According to r2SCAN+rVV10, Si(111), with one H on each top Si atom, after adsorbing 6.9 H per nm² (1.15 nm² cell) (remark: a rebuilt layer, which a real surface needn't reach; from a provisional projection) has an arithmetic mean of the H-Si ICOHP over added H atoms bonded to 1 Si of -6.10 eV and an avg. H-Si bond order from ICOBI, added H on 1 Si of 0.93.